compound & case & functional & remark & classical barrier for hole capture at charge state +4 (configuration-coordinate diagram) [eV] & activation barrier for capture of a hole at charge +4, Marcus model [eV] \\
\hline
monoclinic HfO$_2$ & substitutional arsenic on the oxygen site, 3-fold Hf-coordinated O site, mean distance 2.08 Å, total magnetic moment 0 μB for q = +5 and 1 μB for q = +4, metastable configuration for q = +4 & DFT (r2SCAN) & it has rearranged away from the named sites; one charge is never the lowest (negative U); the host also self-traps holes; such barriers missed their lab check, and real ones can be far lower & 0.02 & 0.01 \\